Computed values

Within DFT-HSE06, a complex of Mg replacing Al and B replacing Al in AlN (charge +1, spin 1, about Cs symmetry, nucleus: N with 3 Al at 1.91 Å and 1 Mg at 2.35 Å, 5.21 Å from the atom with the most spin) is found to have a principal ¹⁴N hyperfine value (smallest in size) of -7.48 MHz, a principal ¹⁴N hyperfine value (middle in size) of -7.48 MHz, a principal ¹⁴N hyperfine value (largest in size) of 40.1 MHz and a core-polarization part of the isotropic ¹⁴N hyperfine coupling of -15.7 MHz.